Simulation summary

NH₃ on W(110) with one threefold-hollow O per two surface W atoms in a (2×1) arrangement, non-dissociative adsorption, θ = 0.88 nm⁻² by RPBE (remark: not checked against measurements) → adsorption energy (negative if bound) -0.57 eV